First-principles data

At the PET-OMat-S (machine-learned potential) level, Sr$_{2}$ZrSnO$_{6}$ in P4/mmm shows a mean atomic volume of 14.2 Å3/atom.

According to r²SCAN, YSc$_{2}$InN$_{4}$ in Pmm2 ((001) in-plane biaxial strain of +2%) has a CBM effective mass of 0.32 m_0.

According to SevenNet-l3i5 (machine-learned potential), low-cristobalite aluminium orthophosphate in C222$_{1}$ has an E$_{f}$ of -2.66 eV/atom. In the lab, AlPO4 (phase not stated) shows a formation enthalpy of -1733.8 kJ/mol (single crystal, 298 K).

At the LDA level, a sheet of PbO (remark: doubtful: the cell isn't fully relaxed) shows a computed band-gap energy of 2.71 eV.

According to MACE-MPA-0 (machine-learned potential), the lead hafnium ruthenium oxide Pb2HfRuO6 in #123 (remark: without LO-TO splitting) has a highest optical phonon frequency at Γ of 699 cm-1.

At the GGA-PBEsol level, SrZrNi$_{4}$P$_{4}$ in C2/m (at a pressure of 3 GPa) shows a mean atomic volume of 13.4 Å3/atom.

At the PET-OMat-S (machine-learned potential) level, InGaAsSb in P3m1 shows a mean atomic volume of 30.2 Å3/atom.

According to GGA-PBEsol, a nanosheet of Pb$_{2}$SSe (remark: doubtful) has an E$_{vac}$ − E$_{VBM}$ of 4.40 eV.

According to RPBE, MgCdSe$_{2}$ in R3m ((10$\bar{1}$0) in-plane biaxial strain of +1%) has a strain energy E$_{s}$ of 1.159 meV atom⁻¹ and a mean biaxial stress (tension positive) of 0.642 GPa.

According to vdW-DF-C09, HgCuAs in P4/nmm (at a pressure of 1.5 GPa) has a mean atomic volume of 17.6 Å3/atom.

At the GGA-PBE level, Mn2TaSi2 in Pbcm shows a mean atomic volume of 12.9 Å3/atom.

At the GGA-PBE level, Ag$_{2}$I$_{3}$ in R$\bar{3}$c (at a pressure of 8 GPa) shows a mean atomic volume of 27.1 Å3/atom.